Calculated properties

optB88-vdW//r²SCAN+rVV10 gives the reaction GeCl4 → GeCl3* + Cl* on Si(100)-(2×1), with one H on each dimer atom (1.18 nm² cell) (remark: r2SCAN+rVV10 missed its lab check on barriers) an activation barrier from the adsorbed state of 2.05 eV and a ΔE_TS (vs. separated reactants) of 1.60 eV. HSE06-D3(BJ)//r²SCAN+rVV10 predicts that the reaction CHO2* + H2 → HCOOH + H* at a full inhibitor layer of HCOOH (bound by HCOOH + NH2* → CHO2* + NH3; 4.3 per nm²) on amorphous Si3N4 film surface with NH2 and NH site densities of 4.3 and 4.3 nm⁻², respectively (cell footprint 1.16 nm²) (remark: r2SCAN+rVV10 missed its lab check on layers' densities and losses; its edge-sharing tetrahedra may be unusually reactive; one patch of a glass that a learned potential made; the slab has a lower form) has an activation barrier from the adsorbed state of 1.99 eV, a ΔE_TS (vs. separated reactants) of 1.87 eV, an energy of the adsorbed products relative to the separated reactants of 0.74 eV, a ΔE, separated reactants → separated products of 0.92 eV and an E_des of the gaseous product of 0.18 eV. HSE06-D3(BJ)//r²SCAN+rVV10 gives the reaction CH3* + H* → CH4(g) (recombinative desorption) at the two atoms of one dimer (Si-CH3 and Ge-H) on Si(001) 2×1 surface without co-adsorbates (cell cross-section 2.36 nm² parallel to the surface) (remark: r2SCAN+rVV10 missed its lab check on barriers; a higher saddle may lie on the way; other bonds change too; the surface rearranged as it relaxed) an E_act of 2.34 eV and an E_b,rev referenced to the adsorbed products of 1.15 eV. rev-vdW-DF2//r²SCAN+rVV10 predicts that the reaction MoCl5 → MoCl4* + Cl* (opening one of the surface's Si-O bonds) on amorphous SiO2 with 4.1 F per nm² (1.45 nm² cell) (remark: r2SCAN+rVV10 missed its lab check on barriers; one patch of a glass that a learned potential made; the slab has a lower form) has an activation barrier from the adsorbed state of 1.22 eV and a ΔE_TS (vs. separated reactants) of 0.70 eV. RPBE//r²SCAN+rVV10 gives the reaction Cl* + H* → HCl(g) (recombinative desorption) at neighbouring atoms of two dimers in one row (Ge-Cl and Ge-H) on otherwise clean Ge(001)-2×1 with one As atom as the first atom's dimer partner (cell cross-section 2.56 nm² parallel to the surface) (remark: r2SCAN+rVV10 missed its lab check on barriers; no saddle was found) an E_act of 1.39 eV. ωB97M-V//r²SCAN+rVV10 predicts that the reaction Hf(MeCp)2Me(OMe) → Hf(MeCp)2(OMe)* + Me* (Hf(MeCp)2Me(OMe) = methoxo(methyl)bis(methylcyclopentadienyl)hafnium) on amorphous Al2O3 surface with an OH density of 7.2 nm⁻² (cell footprint 2.22 nm²) (remark: r2SCAN+rVV10 missed its lab check on barriers; includes a rearrangement of the surface; one patch of a glass that a learned potential made; the slab has a lower form) has an activation barrier from the adsorbed state of 1.19 eV. rev-vdW-DF2//r²SCAN+rVV10 predicts that the reaction TiCl2* → TiCl* + Cl* (further dissociation; following TiCl4 → TiCl3* + Cl* and then TiCl3* → TiCl2* + Cl*; the grafted Ti is bonded to four Mo of the surface) on bare Mo(110) (1.12 nm² cell) (remark: not checked against measurements) has a ΔE‡ (from the start of the path) of 0.39 eV and a reverse activation energy of 0.00 eV.